Computed values

Rh2Te2BrCl (space group Cm, monoclinic)
functional: r²SCAN+rVV10 shifted to the HSE06 gap
calculated absorption threshold measured from the band-gap energy: 0.21 eV
absorption threshold for vertical transitions at α = 10 μm⁻¹: 2.10 eV
direct absorption coefficient at 589 nm: 10 per μm
maximum theoretical PV efficiency for a 0.5-micrometer-thick absorber (direct absorption only): 26.4 %

Mn2TiS6 (space group P-3m1, trigonal)
functional: r²SCAN+rVV10 shifted to the HSE06 gap
calculated absorption threshold measured from the band-gap energy: 0.52 eV
absorption threshold for vertical transitions at α = 10 μm⁻¹: 1.34 eV
direct absorption coefficient at 589 nm: 47 per μm
maximum theoretical PV efficiency for a 0.5-micrometer-thick absorber (direct absorption only): 9.0 %